Simulation summary

monoclinic AlTlBiAsTe4 in P2/m | PET-OMat-S (machine-learned potential) (remark: doubtful: the cell and its end members may not have kept one structure) | energy relative to the composition-weighted average of Tl2BiAsTe4 and Al2BiAsTe4 in their P2/m forms 62.83 meV/atom